crystal & symmetry & system & theory & remark & result \\
\hline
aluminum nitride & - & Ca$_\text{Al}$, charge 0, spin 1/2, about Cs symmetry, nucleus: N with 3 Al at 1.90 to 1.94 Å and 1 Ca at 2.22 Å, with the most spin & r2SCAN on HSE06 geometries & - & quadrupole coupling eQVzz/h of ¹⁴N 4.46 MHz; net spin on the atom (in its Voronoi cell) 0.678 electrons \\
Mg_4 cluster on the clean RuO$_2$(110) surface & - & - & DFT-PBEsol & the slab's magnetism may be an artefact; the same calculation in r2SCAN+rVV10 missed its lab check; reactions weren't searched for, so a lower one may exist & energy of a form that breaks surface bonds, relative to the lowest intact form -0.80 eV \\
monoclinic ZrO2 & P21/c & Al on Zr's site next to Y on Zr's site, charge -1, spin 1/2, about C1 symmetry, nucleus: Zr with 7 O at 2.03 to 2.35 Å, 2.17 Å from the atom with the most spin & PBEsol on HSE06 geometries & this charge is never the stable one; the isotropic part is numerically unsure by about 3 MHz; the isotropic part lacks core polarization & isotropic ⁹¹Zr hyperfine coupling a 8.33 MHz \\
thermal ALD of Rh on Rh(100) from Rh(CH2CHCH2)(CO)2, then O2 & - & doses: 10 Pa for 2 s then 100 Pa for 10 s, with 5 s purges & a mean-field microkinetic model on optB88-vdW//rev-vdW-DF2 (worse than guessing on published processes) & this model missed its lab check; the model has no sink for the precursor's carbon, so any that stays limits growth; saturation is unsure, as dense layers rebuild the surface & lowest temperature of the ALD window (scanned from 50 to 400 °C) 50 °C \\